With PBEsol, we obtain for rutile TiO2 ((101) film strained 25% of the way to the lattice of RuO2, space group P21/c, the ideal rutile cell's axes) (remark: the same calculation in r2SCAN+rVV10 missed its lab check; its symmetry isn't settled; r2SCAN+rVV10 missed a lab check of how strain shifts anatase's soft mode; undoped rutile TiO2 comes out much too soft) a wavenumber of the soft transverse optical phonon polarised along a of 68 1/cm, a frequency of the soft mode polarized along b of 99 1/cm, a soft TO mode frequency for E ∥ c of 68 1/cm, a soft-mode fraction of the ionic dielectric constant along a of 0.12, a b-axis soft-mode contribution normalized to the b-axis ionic dielectric constant of 0.97 and a Δε$_{soft}$/ε$_{ion}$ along c of 0.96.
With r²SCAN+rVV10, we obtain for Mg/Ta co-substituted wurtzite AlN with cation-site fractions of 25% Mg and 12.5% Ta (cell relaxed to zero stress, single Al$_{30}$Mg$_{12}$Ta$_{6}$N$_{48}$ SQS, all units switched together via the layered hexagonal phase) (remark: this method missed its lab check; real films switch at far lower fields) a homogeneous-switching coercive field from the path's steepest slope, forward of 13.1 MV/cm and a backward intrinsic coercive field (maximum-slope estimate from the switching path) of 11.8 MV/cm.
With r²SCAN+rVV10, we obtain for the band of the skeletal bend at CH bonded to two C (mixed with the skeletal bend at CH bonded to two C and Cu; skeletal bend at C bonded to two C and N; the 5th highest in wavenumber of 5 such; one mode per cell) at the reacting site after the step aniline → NHPh* + H* (aniline dissociates at a bond to H) on clean Cu(111) (lateral cell size 0.9 nm²) (remark: such values missed their lab check in r2SCAN+rVV10; the product may have lower forms) a vibrational frequency in the harmonic approximation of 405 1/cm and a harmonic frequency of the deuterated isotopologue (D replacing H) of 361 1/cm.
Calculations on an m-ZrO$_{2}$ (-101) slab in vacuum (P21/c, 8 cation layers) (2×1 surface cell, no adsorbates) with PBEsol on r²SCAN+rVV10 geometries (remark: not checked against measurements) yield a surface energy σ (mean of both faces) of 1.3 J/m², an excess energy over the monoclinic bulk crystal (space group P21/c) of 370.2 meV per cation and an abs. face-to-face vacuum-level offset of 0.00 eV.
With LDA, we obtain for Ti-substituted ZrO$_{2}$ (monoclinic, P21/c) with a Ti cation fraction of 12.5% (cell and ions relaxed to zero stress, single Zr$_{28}$Ti$_{4}$O$_{64}$ SQS cell) (remark: not checked against measurements) a calculated E$_{g}$ (counting any defect levels) of 3.0 eV.
With ωB97X-D3(BJ), we obtain for the gas-phase reaction Rh(Me-amd)(CO)$_{2}$ + SiH$_{4}$ → RhH(Me-amd)(SiH$_{3}$)(CO)$_{2}$ (Me-amd: N,N'-dimethylacetamidinate) a ΔS$_{r}$(T = 298 K, P = 1 bar) of -135.5 J/(mol K) and a ΣZPE(products) − ΣZPE(reactants) of 6.0 kJ mol⁻¹.
With HSE06, we obtain for Mg on Hf's site in monoclinic HfO2 (P21/c) (in its lowest form at each charge) (remark: not checked against measurements) a ΔE$_{f}$ (q = 0) at a hydrostatic volume change ΔV/V$_{0}$ = -1.5% of 2 meV, a ΔE$_{f}$ (q = 0) at a hydrostatic volume change ΔV/V$_{0}$ = +1.5% of 17 meV, a formation energy at -2% (001) biaxial strain relative to the unstrained crystal, q = 0 of -78 meV, a formation energy at +2% (001) biaxial strain relative to the unstrained crystal, q = 0 of -12 meV, a formation energy change ΔE$_{form}$ of the defect in charge state 0 (uniaxial stress ∥ [100], -1% strain) of 30 meV and a formation energy change ΔE$_{form}$ of the defect in charge state 0 (uniaxial stress ∥ [100], +1% strain) of -28 meV.
With LAK, we obtain for P-Ti$_{3}$AlC (r2SCAN-optimized geometry) (remark: the lattice has imaginary phonons at 295 K in one or more functionals) an average Fermi velocity of 3.43 ×10⁵ m/s.
With PBEsol ΔSCF on r²SCAN+rVV10 geometries, we obtain for a surface Al atom (bonded to 3 N, and to C of the adsorbate; 0.1 Å above the adsorbate-free surface's top heavy atom) beside intact adsorbed AlMe3 on pristine AlN(10-10) (coverage 1.08 × 10¹⁴ cm⁻²) (remark: its lab check passed, but had no case like this; at best metastable, as a reacted form is lower) an Al 2p3/2 BE shift from the substrate signal of 0.51 eV.
With LAK on r²SCAN geometries, we obtain for an O atom (neighbours In at 2.11 Å (which has 5 O), In at 2.19 Å (6 O), In at 2.31 Å (6 O), In at 2.37 Å (4 O); 3.1 Å from the defect) at an O vacancy (charge +1; the missing O was bonded to 4 In; nearest metals In at 2.0 Å, In at 2.3 Å, In at 2.4 Å, In at 2.8 Å and In at 4.0 Å) in In$_{2}$O$_{3}$ in the amorphous state (remark: a learned potential made the glass; it may ionize in a larger cell; this form is never the stable one in HSE06) a spin-up minus spin-down s-electron count in the atomic PAW sphere of 0.008 electrons and a n$_{p}$↑ − n$_{p}$↓ within the atomic PAW sphere of 0.081 electrons.
With rev-vdW-DF2 on r²SCAN+rVV10 geometries, we obtain for the reaction Si-N + HBr → Si-Br + H-N of one molecule with one Si-N bond in Si$_{2}$N$_{2}$O in the amorphous state (attack on Si bonded to 1 O and 3 N, at one 1.72 Å bond chosen for a low-energy TS, the leaving N linking 3 Si with angles of 87° and 122° to that bond) (remark: barely checked against measurements; a learned potential made the glass; probably about 0.2 eV too low, to judge by coupled cluster on molecules; the highest of 2 saddles; the attacked bond doesn't fully break) a reaction barrier measured from the free molecule and the empty glass of 0.68 eV and an activation energy relative to the molecule's lowest-energy state next to the bond of 0.20 eV.
With harmonic transition-state theory on optB88-vdW//rev-vdW-DF2, we obtain for the reaction Ru(cymene)(chd)* → Ru(cyclo[CH2CHCHCHCHCH])(cymene)* + H* on Ru(0001) (chd: 1,3-cyclohexadiene, cymene: p-cymene) (remark: the same calculation in rev-vdW-DF2 missed its lab check on barriers) a log10 of the forward rate constant in s⁻¹ at 200 °C of 6.3, a log10 of the forward rate constant in s⁻¹ at 300 °C of 7.5, a log10 of the forward rate constant in s⁻¹ at 400 °C of 8.4, a log10 of the backward rate constant in site⁻¹ s⁻¹ at 300 °C and unit coverages of -13.9 and a common logarithm of the reaction probability per molecule striking the surface from the gas at 300 °C of 0.0.
Calculations on the gas-phase reaction Si(NMe2)3(OEt) → Si(NMe2)2(OEt) + NMe2 with PBE0-D3(BJ) (remark: not checked against measurements) yield a BDE at 298 K of 396.4 kJ mol⁻¹ and a reaction entropy change at 298 K, 1 bar of 211 J/(mol K).
With rev-vdW-DF2, we obtain for WOCl$_{3}$ on the (110) surface of tungsten (remark: this method missed its lab check) an energy of adsorption (negative = exothermic) of -5.07 eV and a formation energy (reference phases: W(s), HCl(g), H$_{2}$O(g), H$_{2}$(g)) of -5.30 eV.
With TASK on r²SCAN geometries, we obtain for Sb-substituted Si$_{3}$Ge (P-4m2, 3.12% of Ge atoms replaced, dopant density 3.8×10²⁰ cm⁻³) (ordered alloy, neutral dopants in a periodic supercell, undoped r2SCAN lattice parameters, without SOC) (remark: not checked against measurements; the sampled k-points may miss some valleys) an ε$_{F}$ − ε$_{c}$ for the undoped host with a jellium background at matched electron concentration of 0.350 eV.
Calculations on RuO4 adsorbed on a full inhibitor layer of CF3COOH (bound by CF3COOH → C2O2F3* + ½ H2; 5.6 per nm²), less one molecule per cell, on pristine TiN(100) (1.78 nm² periodic slab, gas held at 10 Pa) with transition-state theory on optB88-vdW//r²SCAN+rVV10 (remark: not checked against measurements; with estimated vibrations) yield a log10 of the fractional coverage of physisorbed or chemisorbed intact molecules in equilibrium with the gas at 250 °C, not counting reactions of 0.0.
Calculations on a free-standing (101) film of 5 cation layers cut from tetragonal (P42/nmc) Hf0.5Zr0.5O2 (indexed on a 3.6 × 3.6 × 5.2 Å cell, Hf and Zr in alternate planes, with 1 HF taken up on each face per 45 Å² cell) with LDA on r²SCAN+rVV10 geometries (remark: not checked against measurements; sensitive to the arrangement of H) yield an abs. face-to-face vacuum-level offset of 0.08 eV.
With harmonic transition-state theory on r²SCAN+rVV10//rev-vdW-DF2, we obtain for the elementary step NHNH* → NHN* + H* on the N-terminated (10-11) surface of ε-phase TaN (remark: the same calculation in rev-vdW-DF2 missed its lab check on barriers) a log10 of the forward rate constant in s⁻¹ at 200 °C of 0.0, a log10 of the forward rate constant in s⁻¹ at 300 °C of 2.3, a log10 of the forward rate constant in s⁻¹ at 400 °C of 3.9, a log10 of the backward rate constant in site⁻¹ s⁻¹ at 300 °C and unit coverages of -2.5 and a common logarithm of the reaction probability per molecule striking the surface from the gas at 300 °C of 0.0.
Calculations on Ge on Al's site next to a vacancy of O in alpha-Al2O3 (R-3c) (in its lowest form at each charge) with r2SCAN (remark: not checked against measurements) yield a lowest principal value of the elastic dipole tensor for q = +1, E$_{F}$ = E$_{VBM}$ (positive = expansive) of -4.3 eV, an intermediate principal value of the force dipole tensor (elastic dipole, positive for dilation of the crystal) in the +1 charge state, E$_{F}$ at the valence band top of 3.1 eV and a highest elastic dipole principal value for the defect with charge +1, Fermi level at the top of the valence band (expansion positive) of 7.9 eV.
Calculations on substitutional Hf at the Ir site 0.8 Å below the Si-terminated IrSi(011) surface (shortest axis b, longest axis c) with r²SCAN+rVV10 on rescaled rev-vdW-DF2 geometries (remark: the same calculation in rev-vdW-DF2 missed its lab check on pure metals) yield a formation energy of substitutional Hf on the Ir site (referenced to the elemental solids) of 0.24 eV.
Calculations on the reaction GaH$_{3}$(py)(g) + e⁻ → GaH$_{2}$(py)(g) + H⁻(g) (py: pyridine) with B2GP-PLYP-D3(BJ)//ωB97X-D3(BJ) (remark: not checked against measurements) yield a thermodynamic threshold energy at 0 K of 2.95 eV.
With RPBE, we obtain for interstitial N at the coincidence interface of Si-terminated NiSi2(111) with Si-terminated 3C-SiC(111) (one solute atom per 1.13 nm², matched at 9:13 surface cells, rotated by 13.9°, SiC strained by 2.9% and 2.9%) (remark: not checked against measurements; an idealized interface, with no sites tried inside the SiC) a lowest segregation energy relative to an interstitial site in bulk NiSi$_{2}$ (negative = favored) of -1.82 eV.
Calculations on an antiparallel bilayer of PtSe2 on SnS2 with its upper layer shifted 7/12 of the cell's long diagonal from AbC CbA stacking (sites lettered from the bottom, anions in capitals, strained to a common lattice, AbC AcB is at 1/3) with r²SCAN+rVV10 (remark: not checked against measurements) yield a total energy relative to the AbC AcB stacking of 18.40 meV per unit cell, an interlayer distance between facing atomic planes of 3.172 angstrom and a change in electrostatic potential from the bottom vacuum to the top vacuum of -94.4 mV.
Calculations on a free-standing (01-11) film of 6 cation layers cut from hexagonal (P-3m1) La2O3 (Miller indices referred to a 3.9 × 3.9 × 6.1 Å cell, 2×1 surface cell, 5 HF adsorbed per 55 Å² cell on each surface) with r²SCAN+rVV10 (remark: the same calculation in HSE06 missed its lab check; sensitive to the arrangement of H; the k-mesh can miss a band edge) yield a bulk-referenced ionization potential (average of the two surfaces) of 6.01 eV.
Calculations on tungsten in place of an titanium atom in amorphous Ti$_{47}$N$_{33}$O$_{20}$ (mean across local environments, one per site) with PBEsol on r²SCAN geometries (remark: not checked against measurements; a learned potential made the glass) yield an E$_{sub}$ with μ_W and μ_Ti set to the bulk elements of 2.76 eV.
Calculations on the reactant-side complex (gas-phase oxidative addition, RhCl(CO)$_{2}$ + CH$_{3}$OH → RhH(CH$_{3}$O)Cl(CO)$_{2}$) (singlet state) with r²SCAN-D4//ωB97X-D3(BJ) (remark: not checked against measurements) yield a H$_{rel}$ (298 K, separated reactants as zero) of -120.3 kJ mol⁻¹.
Calculations on 6R-calcium disilicide (R-3m, No. 166) (r2SCAN-optimized geometry) with HSE06 + Boltzmann transport with a constant mean free path (remark: not checked against measurements) yield a three-axis average of the transverse orbital MR at a field-mean free path product of 100 T nm of 0.56 %, a three-axis average of the transverse orbital MR at a field-mean free path product of 1000 T nm of 31 %, an orbital Δρ$_{∥}$/ρ$_{0}$ averaged over three axes at Bℓ = 100 T·nm of 0.12 % and an orbital Δρ$_{∥}$/ρ$_{0}$ averaged over three axes at Bℓ = 1000 T·nm of 3.1 %.
With r²SCAN+rVV10, we obtain for polar orthorhombic (Pca21) Hf0.5Zr0.5O2 with Sc on 6.25% of the cation sites and F on 3.12% of the anion sites (stress-free, one quasi-random Hf15Zr15Sc2O62F2 cell, lowest unconstrained path found for polarization reversal in 32 formula units) (remark: not checked against measurements) a polarization switching barrier of 49.7 meV per formula unit.
With HSE06-D3(BJ)//r²SCAN+rVV10, we obtain for the etch step (*O)3SiF + HF(g) → (*O)2SiF2 + *OH (HF breaking the Si-O back bond) on OH-covered amorphous SiO$_{2}$ (4.1 nm⁻²) (1.45 nm² cell, Si site starting with one 1.58 Å bond to F and 1.60, 1.61 and 1.63 Å bonds to O) (remark: r2SCAN+rVV10 missed its lab check on barriers; one patch of a glass that a learned potential made; one site of one small amorphous model; the reference surface relaxed to a lower form; the surface is metastable, as it has a lower form) a ΔE‡ relative to the adsorbed state of 1.31 eV, an E$_{TS}$ − E$_{separated}$ reactants of 0.90 eV and a backward reaction barrier of 2.21 eV.
Calculations on the V_Ru–N complex in ruthenium aluminide (Pm-3m, No. 221) (N with 2 Al and 3 Ru neighbors, incl. vacancy formation, μ_N from NH$_{3}$ with H$_{2}$ released, μ_Ru from pure Ru) with r2SCAN (remark: not checked against measurements) yield an E$_{sol}$ (no ZPE) of 2.90 eV and a solution energy E$_{sol}$ including zero-point energy of 2.50 eV.
With r²SCAN+rVV10, we obtain for wurtzite GaN with La on 8.33% of the cation sites ((0001) film at -1% biaxial strain, one quasi-random Ga44La4N48 cell, single domain) (remark: this method missed its lab check) a clamped-film piezoelectric coefficient d$_{33}$,f along the film normal of 2.26 pm/V.
Calculations on the third transition state in the aqueous cleavage of the Si-O bond of Si(OSiH3)2(OH)-OSiH3 (a cluster model of SiO2) by water (helped by NH4⁺) (3 further explicit waters, etchant at 1 mol/L, associative path; at this point: Si-O breaks) with ωB97M-V/SMD//B3LYP-D4 yield a Wiberg bond index of the Si–O bond to the leaving group of 0.24, a central Si atomic charge (IAO) of 1.88 e and a partial charge on the leaving oxygen from intrinsic atomic orbital analysis of -0.86 e.